formula; space group; case; theory; remark; surface energy γ [J/m²]
Zr3SiO8 (103); I-42m; -; r²SCAN; -; 1.52
AlCu4 (210); P213; -; r²SCAN; -; 1.80
Bi4Se3S3 (013); Pmc21; -; r²SCAN+D4; -; 0.33
MnFeGa; P63/mmc; (0001) surface; r²SCAN; perhaps lowered by a distortion; 1.63
MgZn3Se4; I-42m; (001) surface; r²SCAN; -; 0.57
AlCuY (11-20); P-62m; -; r²SCAN; -; 1.46
Mn6GeSi (001); P4/mmm; -; r²SCAN; -; 1.78
GaFeCo2 (331); Fm-3m; -; r²SCAN; -; 2.45
ScCu2Al; Fm-3m; (331) surface; r²SCAN; -; 1.66
EuRuSi2; P21/m; (10-1) surface; r²SCAN; -; 1.55
simple cubic barium bismuthate (100); -; -; r²SCAN; -; 0.66
Fe4ZrSi2 (120); Pnnm; -; r²SCAN; -; 2.14